Calculated properties

Within GGA-PBEsol, SnCdSe2 (space group P4/mmm) (with the lattice vectors of SnGeSe2) is found to have a density of states within about 0.2 eV of the Fermi energy of 0.202 states/eV per atom and a mean Fermi speed of 7.358 10⁵ m/s.
Within r2SCAN+rVV10, 3R-BN is found to have a shear modulus (VRH average) of 102.0 GPa, a Young's modulus E in the Hill approximation of 248.2 GPa, a second-order elastic constant C11 of 933.8 GPa, a second-order elastic constant C12 of 203.1 GPa and a second-order elastic constant C13 of -0.77 GPa. Measurements on BN (cubic, F-43m) find a shear modulus of 409 GPa. Measurements on BN (phase not stated) find a Young's modulus of 82.7 GPa (ceramic, 294 K, 0 to 5% porosity).
Cd2Hg2Se3Te (space group Pm) (+2.25% shear strain between [100] and [001]) was studied in GGA-PBEsol, where its total energy per atom referenced to zero strain equals 0.562 meV per atom and its shear stress σs equals 0.267 GPa.
Within revPBE, Li3Cd (space group Fm-3m) is found to have a density of states within about 0.2 eV of the Fermi energy of 0.448 states/eV per atom, a mean Fermi speed of 7.903 10⁵ m/s, a second-order elastic constant C11 of 17.85 GPa, a second-order elastic constant C12 of 20.53 GPa and a second-order elastic constant C44 of 18.64 GPa.
CaCo2O4 (space group Fd-3m) was studied in r²SCAN, where its volume equals 10.7 Å³ per atom.
Within GGA-PBE, CoPt3Si8 (space group Cmmm) (uniaxial [001] strain of +3%, laterally clamped) is found to have a density of states within about 0.4 eV of the Fermi energy of 0.222 states/eV per atom and an axial stress under uniaxial loading (tensile positive) of 6.066 GPa.
Within AM05, TaWMo2C4 (space group P-6m2) (+1.5% uniaxial strain along [1-100]) is found to have a theoretical E_gap of 0.00 eV.
Within GGA-PBE, wurtzite Si0.5Ge0.5 (space group P63mc) is found to have a lattice constant a of 3.953 angstrom, a lattice parameter c of 6.524 angstrom, a ρ of 3.788 g/cm^3, an average nearest-neighbor distance of 2.425 angstrom and a minimum Si–neighbor distance d_min of 2.425 angstrom.
CsPbIBr2 (space group P4/mmm) (with the lattice vectors of CsPbICl2) was studied in AM05, where its theoretical direct gap Eg,dir equals 0.853 eV.
Mn3Ge (space group Pm-3m) was studied in r²SCAN (remark: doubtful), where its relative energy vs. the P63/mmc polymorph equals 10.70 meV per atom.
ordered ZnSe0.4Te0.6 (space group I-4m2) (+3% [001] uniaxial strain) was studied in GGA-PBE, where its lattice constant a equals 4.213 angstrom, its lattice parameter c equals 30.80 angstrom, its ρ equals 5.271 g/cm^3, its average nearest-neighbor distance equals 2.586 angstrom, its shortest bond length from Se to its first coordination sphere equals 2.536 angstrom and its distance from selenium to the furthest atom in its first coordination sphere equals 2.537 angstrom.
Cd3S2Te (space group P3m1) (-2% biaxial strain in the (0001) plane) was studied in CHGNet 0.3.0 (machine-learned potential), where its volume equals 28.7 Å³ per atom.